First-principles data

At the rev-vdW-DF2 level, the reaction Co(tmeda)Cl2* + Si* → Co(tmeda)Cl* + SiCl* on Si-terminated CoSi2(111) (tmeda: tetramethylethylenediamine) (remark: this method missed its lab check; the barrier may be too low, as DFT didn't follow the whole path; a lower minimum lies just before the saddle; the top lies below the separated reactants or products) shows an energy barrier measured from the isolated adsorbed reactants of -0.15 eV. According to DD-PBE0 + transition-state theory with r²SCAN prefactors, substitutional hydrogen on an oxygen site, H_O, in amorphous indium tin zinc oxide (In:Sn:Zn = 1:1:1) (site-averaged) (remark: a learned potential made the glass; not checked against measurements; in r2SCAN it would probably ionise first at some sites) has a lg(k/s⁻¹) at 100 °C of the lowest-barrier reaction turning metal-bound H into hydroxyl, q = +1 of -2.0, a lg(k/s⁻¹) at 250 °C of the lowest-barrier reaction turning metal-bound H into hydroxyl, q = +1 of 2.4 and a lg(k/s⁻¹) at 400 °C of the lowest-barrier reaction turning metal-bound H into hydroxyl, q = +1 of 4.9. At the r2SCAN level, an In atom (bonded to 6 O; 3.67 Å from the defect) at interstitial H (charge +1; as a hydroxyl; nearest metals In at 2.6 Å, In at 2.6 Å, In at 2.6 Å, Ga at 2.7 Å and In at 2.8 Å) in amorphous oxide with a metal composition of In:Ga:Zn = 3:1:1 (remark: such values missed their lab check, which had only other elements; a learned potential made the glass; includes a lasting rearrangement of the glass) shows an indium-115 quadrupolar coupling C_Q of -152 MHz and an EFG asymmetry parameter η of 0.51. According to LAK on r²SCAN geometries, a Zn atom (bonded to 5 O; to 4 O without the defect; 2.45 Å from the defect) at interstitial H (charge -1; as a hydroxyl; nearest metals Zn at 2.5 Å, Ga at 2.5 Å, Ga at 2.5 Å, Ga at 2.6 Å and Ga at 2.8 Å) in amorphous Ga-Zn-O with Ga:Zn = 5:1 (remark: such values missed their lab check; a learned potential made the glass; metals trap two of the electrons; includes a lasting rearrangement of the glass) has a ⁶⁷Zn quadrupole coupling constant (C_Q) of -19.0 MHz. According to PBEsol at r²SCAN's lattice, a Ca–C defect pair (Ca_Zr–C_O) in monoclinic zirconia (charge -2, at a 3-fold site of O, C1 symmetry, atom: the defect's C, with 1 O and 3 Zr as neighbours) has an Einstein frequency along the stiffest axis (all other atoms fixed) of 730 cm^-1. According to RPBE, Ta diffusion along the (21-31) twin boundary in hcp Ru (remark: the same calculation in r2SCAN missed its lab check) has an E_seg relative to the most stable bulk Ru site (negative = bound) of -0.54 eV. According to detailed balance with unit sticking on r²SCAN+rVV10//rev-vdW-DF2, Al(C₂H₅)₂I/Al₃Ta(110) (Al-terminated) (remark: the same calculation in rev-vdW-DF2 missed its lab check on binding energies; some starts fell apart, so it may be short-lived) has a base-10 logarithm of the desorption rate constant in s⁻¹ at 200 °C of -1.9 and a base-10 logarithm of the desorption rate constant in s⁻¹ at 300 °C of 1.5. According to r²SCAN+rVV10, the band of the up-and-down vibration of H bonded to three Mo (mixed with the in-plane vibration of H bonded to three Mo; one mode per cell) at the reacting site after the step SiHMe3 → SiMe3* + H* on uncovered (110) face of molybdenum (in-plane cell area of 1.1 nm²) (remark: the product may have lower forms) has a portion of the band attributable to the stated motion of 59 %. At the HSE06 level, a F–C defect pair (F_O–C_Al) in alpha-alumina (charge +3, spin 1/2, about C1 symmetry, nucleus: O with 4 Al at 1.87 to 2.06 Å, 2.43 Å from the atom with the most spin) shows an oxygen-17 hyperfine interaction tensor eigenvalue closest to zero of 4.92 MHz, an intermediate-magnitude principal value of the ¹⁷O hyperfine tensor of 5.05 MHz, a principal component of A(¹⁷O) with the largest absolute value of -80.7 MHz and a core contribution to the ¹⁷O Fermi contact term of 23.8 MHz. At the r²SCAN+rVV10 level, CF₂ on the pristine TiO₂-terminated (001) surface of tetragonal SrTiO₃ (coverage 0.83 per nm², reacted: split into CF (on O and Ti) and F (on Sr and Ti), 1 C-F bond opened) (remark: not checked against measurements; the real surface's reconstruction is left out; other products may be lower) shows an E_ads for reactive adsorption from the gas phase (negative if exothermic) of -3.61 eV. At the r²SCAN ΔSCF level, a Nb–C defect pair (Nb_Hf–C_O) in monoclinic hafnium oxide (charge +3, on the O site with 3 Hf at 2.04 to 2.14 Å, atom: C with 2 O at 1.50 Å, 1 Nb at 2.02 Å and 2 Hf at 2.38 to 2.79 Å, part of the defect) (remark: such values missed their lab check) shows a C 1s core-level binding energy shift relative to interstitial C in charge state +4 of -5.64 eV, an initial-state component of the C 1s XPS chemical shift, referenced to the carbon interstitial in the +4 charge state of -4.68 eV and a final-state screening term in ΔE_B(C 1s) relative to C_i(q = +4) of -0.96 eV. At the transition-state theory with Eckart tunneling on PW6B95-D3(BJ)//ωB97X-D3(BJ) level, Sn(CH₃)₄ + BH₃ → SnH(CH₃)₃ + BH₂CH₃ (gas-phase ligand exchange) (remark: not checked against measurements) shows a log10 of the bimolecular rate constant in cm³/(molecule·s) at 100 °C (high-pressure limit) of -14.8, a log10 of the bimolecular rate constant in cm³/(molecule·s) at 200 °C (high-pressure limit) of -14.3, a log10 of the bimolecular rate constant in cm³/(molecule·s) at 300 °C (high-pressure limit) of -14.0 and a log10 of the bimolecular rate constant in cm³/(molecule·s) at 400 °C (high-pressure limit) of -13.7. According to HSE06, a Zn substitutional (Zn_C) in cubic diamond (carbon) (charge -1, spin 1/2, about C3v symmetry, nucleus: C with 4 C at 1.53 to 1.54 Å, 3.73 Å from the atom with the most spin, mean of 3 alike) has a smallest-magnitude principal value of the ¹³C hyperfine tensor of 3.58 MHz, an intermediate-magnitude principal value of the ¹³C hyperfine tensor of 3.72 MHz, a ¹³C hyperfine tensor eigenvalue with the largest absolute value of 7.05 MHz and a part of the ¹³C hyperfine constant a_iso due to core-electron spin polarization of -0.80 MHz. At the HSE06 ΔSCF on r²SCAN+rVV10 geometries level, a surface Si atom (bonded to 3 Si, and to N of the adsorbate; 1.7 Å below the adsorbate-free surface's top heavy atom) beside reacted Al(NMe2)3 (turned into C6H18AlClN3 (with Cl from the slab, on Si)) on Cl-terminated Si(100)-(2×1) (one Cl per dimer atom) (adsorbed at an areal density of 0.85/nm²) (remark: its lab check passed, but had no case like this; other products may be lower; less sure, as electrons probably drifted into a level that the hole pulls down) shows a Si 2p3/2 BE (vs. E_vac of the adsorbate-free surface, one-point calibration to experiment) of 106.06 eV and an E_B(Si 2p3/2) − E_B(substrate Si 2p3/2) of 0.99 eV. According to rev-vdW-DF2, the band of the Si-O stretch of OH bonded to Si (mixed with the motion of the slab's own bonds; bend of OH bonded to Si; the higher in wavenumber of 2 such; 5 modes per cell) at the reacting site after the step O-H* + HfCp2Cl2 → O-Hf(C5H5)2Cl* + HCl on α-cristobalite SiO2(101) with 4.9 single silanols per nm² (1.6 nm² cell) (remark: such values missed their lab check in r2SCAN+rVV10; the product may have lower forms) has an intensity-weighted average harmonic wavenumber of 941 cm^-1. According to PBEsol + Landauer transport, tantalum at the symmetric [-111] tilt boundary Σ7 (321) of fcc rhodium (replacing Rh, 1.23 solute atoms per nm²) (remark: the same calculation in r2SCAN missed its lab check on pure metals' clean boundaries; may not be converged) has a solute contribution to the specific grain boundary resistance of 0.030 fΩ m², a specific resistance of 0.537 fΩ m², a mean electron reflection probability of 55.2 % and a Landauer G/A of 1.028 ×10¹⁵ S/m². At the HISS level, the Si dangling bond with one Ge, one O and one Si neighbour near the interface of HfO₂/SiO₂ on (001)-oriented Si₀.₅Ge₀.₅ strained to Si (0.4 Å into the Si0.5Ge0.5 from interface 4, the lower (001) face of Si0.5Ge0.5 against SiO2, total charge 0, reaction: Si• + H2O → Si-OH + H) (remark: one path at one site in one model; the released atom ends up bonded, not free; not checked against measurements) shows an E_TS − E_FS of 1.79 eV. At the harmonic transition-state theory on r²SCAN+rVV10//rev-vdW-DF2 level, the elementary step OH* + * → H* + O* on Ir(211) with 9.1 O/nm² pre-adsorbed (in-plane cell area 1.09 nm²) (remark: the same calculation in rev-vdW-DF2 missed its lab check on clean surfaces' barriers; the layer rearranges into a higher form than its reference, and a lower one may exist; the layer has a lower arrangement that the search missed; the search may have missed a lower arrangement of the layer) shows a log10 of the forward rate coefficient in s⁻¹ at 200 °C of -0.2, a log10 of the forward rate coefficient in s⁻¹ at 300 °C of 2.1 and a log10 of the forward rate coefficient in s⁻¹ at 400 °C of 3.8. According to HISS, Zr on Ga's site next to a vacancy of O in beta-Ga2O3 (C2/m) (on the Ga site with 6 O neighbours at a mean 2.00 Å and the O site with 3 Ga neighbours at a mean 1.87 Å, net spin 1 μB at charge +2 and 0 μB at charge +1, in a metastable form at charge +2) (remark: one charge is never the lowest (negative U); the pair isn't bound at some charges; this method missed its lab check) has a (2+/+) thermodynamic transition level above the valence band edge of 2.22 eV and a (2+/+) thermodynamic transition level below the conduction band edge of 3.18 eV. At the BEEF-vdW on rev-vdW-DF2 geometries level, an ordered monolayer of the carboxylic acid C13H10O2 (R-COOH → RCOO* + ½ H2, R = biphenyl-4-yl) on bare Ni(111) (3.21 molecules per nm², 1 per cell) (remark: not checked against measurements) shows a grafting energy per molecule from the vapour onto the ungrafted surface (favourable when negative) of -1.07 eV and a work function of the unfunctionalized surface of 5.27 eV. According to HSE06, interstitial O (Oᵢ) in magnesium oxide (MgO) (N↑ − N↓ equivalent to 1 μB at q = +1 and 0 μB at q = 0) has a mass-weighted atomic displacement between the relaxed +1 and 0 charge states of 1.53 amu^½ Å and a ΔR_max between charge states +1 and 0 of 0.18 angstrom. At the optB86b-vdW on r²SCAN geometries level, Ir in solid solution in molybdenum phosphide (MoP) (P-6m2, #187) (Δμ_i ≤ 0 and vacancy E_f ≥ 0 as the only bounds on the rich limits, no limits from other compounds) (remark: not checked against measurements) shows an activation energy for interstitial diffusion at equilibrium under Mo-rich conditions, referenced to the most stable site of 5.64 eV and an activation energy for interstitial diffusion at equilibrium under P-rich conditions, referenced to the most stable site of 7.02 eV. At the r²SCAN+rVV10 level, single Cs atom on suspended single-layer 1T-HfSe₂ with one V_Se in the top face (adsorption site on approach from below) shows a Bader charge on the Cs atom of 0.89 e, a Hirshfeld atomic spin moment, Cs of 0.00 Bohr magnetons, a total spin magnetic moment of 1 Bohr magnetons and a closest Cs–Se distance of 3.49 angstrom. At the r²SCAN on r²SCAN+rVV10 geometries level, an N atom (in N2, which has no bond to the surface; bonded to N; one of 2 alike) of reacted N2O (split into N2 (with no bond to the surface) and O (on Si)) on Cl-terminated Si₀.₅Ge₀.₅(100)-(2×1) (one Cl per dimer atom) (adsorbed at an areal density of 0.82/nm²) (remark: one random arrangement of the alloy; other products may be lower) shows an initial-state Bader charge of N (no core hole) of 0.06 e.